## amorphous solid W80C20, rapidly cooled from the melt, vibrations excluded
LDA + Kubo-Greenwood on PBEsol geometries results
remark: the same calculation in r2SCAN missed its lab check on glasses; a learned potential made the glass
residual (temperature-independent) part of the resistivity: 139 μΩ·cm

## Ni3Si (Pm-3m), randomly distributed substitutional Si on Ni sites, concentration 8% on the nickel sublattice, 5.8 per 100 sites overall, frozen ions, orientationally averaged
r2SCAN + Kubo-Greenwood on PBEsol geometries results
remark: not checked against measurements; unreliable and perhaps mostly an artifact, as the method gives even the perfect crystal a sizable resistivity; the host has few or slow carriers, so it may be off severalfold
electrical resistivity in the T → 0 limit: 89.4 μΩ·cm
ρ_res/c (c = defect concentration): 15 μΩ cm per % of sites

## TiN (Fm-3m), random vacancies on the Ti sublattice, concentration 6% on the titanium sublattice, 2.9 per 100 sites overall, frozen ions, orientationally averaged
PBEsol + Kubo-Greenwood results
remark: not checked against measurements
electrical resistivity in the T → 0 limit: 23.7 μΩ·cm
ρ_res/c (c = defect concentration): 8.2 μΩ cm per % of sites

## NbSi2 (P6222), randomly placed Si vacancies, 3.2 per 100 lattice sites, or 5% of the Si sites, atoms at rest, averaged over directions
r2SCAN + Kubo-Greenwood on PBEsol geometries results
remark: not checked against measurements
electrical resistivity in the T → 0 limit: 129 μΩ·cm
ρ_res/c (c = defect concentration): 41 μΩ cm per % of sites

## Rh2Si (Pnma), randomly distributed substitutional Rh on Si sites, concentration 19% on the silicon sublattice, 6.2 per 100 sites overall, frozen ions, orientationally averaged
PBEsol + Kubo-Greenwood results
remark: not checked against measurements; may be somewhat high, as the method gives the perfect crystal a resistivity too; the perfect host distorts too
electrical resistivity in the T → 0 limit: 106 μΩ·cm
ρ_res/c (c = defect concentration): 17 μΩ cm per % of sites

## RhSi (Pnma), random vacancies on the Rh sublattice, concentration 24% on the rhodium sublattice, 12.0 per 100 sites overall, frozen ions, orientationally averaged
PBEsol + Kubo-Greenwood results
remark: not checked against measurements; the true value may be far higher, owing to localization; the host has few or slow carriers, so it may be off severalfold
electrical resistivity in the T → 0 limit: 320 μΩ·cm
ρ_res/c (c = defect concentration): 27 μΩ cm per % of sites

## NiSi2 (Fm-3m), antisite disorder, long-range order parameter 0.89, where 1 is ordered and 0 random, atoms at rest, averaged over directions
PBEsol + Kubo-Greenwood results
remark: not checked against measurements
electrical resistivity in the T → 0 limit: 60.7 μΩ·cm

## CoSi2 (Fm-3m), random vacancies on the Si sublattice, concentration 4% on the silicon sublattice, 2.9 per 100 sites overall, frozen ions, orientationally averaged
r2SCAN + Kubo-Greenwood on PBEsol geometries results
remark: not checked against measurements
electrical resistivity in the T → 0 limit: 57.1 μΩ·cm
ρ_res/c (c = defect concentration): 20 μΩ cm per % of sites

## Co (P63/mmc), randomly placed interstitial H atoms, 3.1 per 100 lattice sites, begun with parallel moments, atoms at rest, averaged over directions, two spin channels in parallel
r2SCAN + Kubo-Greenwood on PBEsol geometries results
remark: not checked against measurements; the extrapolation to zero broadening is over 20% unsure; may be somewhat high, as the method gives the perfect crystal a resistivity too; spin mixing could raise it; functionals differ widely on it; this functional tends to overestimate metals' moments
electrical resistivity in the T → 0 limit: 5.4 μΩ·cm
ρ_res/c (c = defect concentration): 1.7 μΩ cm per % of sites

## ZrSi2 (Cmcm), randomly placed Zr vacancies, 2.9 per 100 lattice sites, or 9% of the Zr sites, atoms at rest, averaged over directions
r2SCAN + Kubo-Greenwood on PBEsol geometries results
remark: not checked against measurements
electrical resistivity in the T → 0 limit: 122 μΩ·cm
ρ_res/c (c = defect concentration): 41 μΩ cm per % of sites

## MoSi2 (I4/mmm), random vacancies on the Si sublattice, concentration 18% on the silicon sublattice, 12.2 per 100 sites overall, frozen ions, orientationally averaged
PBEsol + Kubo-Greenwood results
remark: not checked against measurements; over 15% unsure, as the sampled cells differ; the host has few or slow carriers, so it may be off severalfold; the lattice partly rebuilt itself on relaxing; a cell changed shape, which a film might not allow; not fully relaxed
electrical resistivity in the T → 0 limit: 246 μΩ·cm
ρ_res/c (c = defect concentration): 20 μΩ cm per % of sites

## Ni5Al3 (Cmmm), random vacancies on the Al sublattice, concentration 17% on the aluminum sublattice, 6.2 per 100 sites overall, frozen ions, orientationally averaged
r2SCAN + Kubo-Greenwood on PBEsol geometries results
remark: not checked against measurements
electrical resistivity in the T → 0 limit: 77.9 μΩ·cm
ρ_res/c (c = defect concentration): 12 μΩ cm per % of sites